With r²SCAN, we obtain for CuCdAlO3 (Cm) a mean O-site bond distance (CN = 4) of 2.042 Å.
With PBEsol, we obtain for ordered Mg0.4Cd0.4Zn0.2O (Cm) a mean O-site bond distance (CN = 4) of 2.066 Å.